[HSE] H-decorated O vacancy near the interface of amorphous Al2O3 on amorphous SiO2, 2.1 Å into the a-Al2O3 from interface 1 (remark: one site in one model; the defect moves or rebonds away from this site; includes a wider rearrangement of the stack; not checked against measurements): binding energy E_b referenced to an isolated H atom, positive for a bound state, for the Fermi level at the conduction band minimum of amorphous Al2O3 = 4.03 eV
[HSE06+D3(BJ)] dangling bond on twofold Hf-coordinated O with H added near the interface between amorphous HfO2 and a MoS2 monolayer, 1.2 Å into the a-HfO2 from interface 1 (remark: one site in one model; a lower structure may be missing; not checked against measurements): binding energy with respect to atomic H (positive = exothermic binding), q = 0 → 0 = 5.27 eV, ΔE_b (positive if bound) vs. a free H atom, E_F = E_v of monolayer MoS2 = 4.76 eV, binding energy relative to a free H atom, positive if bound, Fermi level at the gap center of 1L MoS2 = 4.27 eV, binding energy relative to a free H atom, positive if bound, Fermi level at the conduction-band bottom of 1L MoS2 = 3.21 eV